First-principles data

Crystal; Space group; Method; Result
NaBa4Al2B8O18Br3; P4_2nm, #102; HSE06; "calculated smallest valence-to-conduction band separation at the same k-point 5.00 eV; calculated band gap including spin-orbit coupling 4.98 eV"
CoAlTeO6; C2/c, #15; r2SCAN+U; net magnetic moment μ 0.00 μB per atom
Ba2RhPtSn4; Amm2, #38; r²SCAN; "average Bader volume of Ba 28.2 Å^3; average Bader volume of Rh 23.3 Å^3; average Bader volume of Pt 26.7 Å^3; average Bader volume of Sn 27.7 Å^3"
Ca3PdN; Pm-3m, #221; r²SCAN; "minimum calcium–nitrogen bond distance d_min 2.39 Å; minimum calcium–palladium bond distance d_min 3.38 Å"